{"formula": "NaAlSe2", "sg": "#140", "case": "(100) slab, d_slab = 7.5 Å", "xc": "DFT (r2SCAN)", "valence band maximum below the vacuum level [eV]": 6.46}
{"formula": "MgZn5SSe5", "sg": "#6", "xc": "hybrid DFT (HSE06)", "V/N [Å³/atom]": 23.0}